Computed values

LDA gives Ir2Pt (Immm) (on the lattice of Ir2Ni) a density of states within about 0.2 eV of the Fermi level of 0.938 states/eV per atom and a mean Fermi velocity of 5.818 10⁵ m/s.